DFT results

NiGaSn (space group Cmce, #64) by r2SCAN meta-GGA -> volume 16.8 Å³/atom
BaTiO3 (space group Amm2) by evGW0 -> theoretical band gap 4.41 eV [measured: BaTiO3 (P4mm): band gap 3.3 eV (n-type)]
CuHg8Cd3Te12 (space group P1, #1) by r2SCAN+rVV10 -> density 7.28 g/cm³, energy above competing phases 13 meV/atom, cohesive energy 2.07 eV/atom, states at Fermi level 0.21 per eV per atom
Ba2InSbTe5 (space group Pnma, #62) by r2SCAN meta-GGA -> density 5.53 g/cm³, energy above competing phases 18 meV/atom, cohesive energy 3.38 eV/atom [measured: Ba2InSbTe5 (orthorhombic): density 6 g/cm³ (153 K, calculated from X-ray cell)]
MgZrO3 (space group I4/mcm, #140) by HSE06 hybrid DFT -> formation energy -2.85 eV/atom
Bi2Pt2O7 (space group Fd-3m), (110) surface by r2SCAN meta-GGA -> ionization potential 5.04 eV
BaLaMgRuO6 (space group I-4, #82) by a search for hops corrected in HSE06 (with a learned potential, which alone relaxed some or all structures) (remark: here with no correction for the supercell's size) -> migration barrier for O by vacancies along the easiest path, by HSE06 0.90 eV
Fe4Pt5Zn (space group P4/mmm, #123) by r2SCAN meta-GGA -> largest atomic moment 3.32 μB, magnetisation 1.21 T, size of the spin polarisation at Fermi level 52 %, lead of parallel spins over the best other order 10 meV per magnetic atom